We ran HSE on LaSi2 (space group I41/amd, tetragonal) (on the lattice of YSi2) and found that its calculated energy gap is 0.00 eV. In the lab, unstrained LaSi2 (tetragonal, I41/amd) shows a band gap of 0 eV (a metal, no gap).